First-principles data

We ran hybrid DFT (HSE06) on Li2Si4O9 (lithium tetrasilicate) in No. 26 and found that its calculated bandgap energy is 7.23 eV.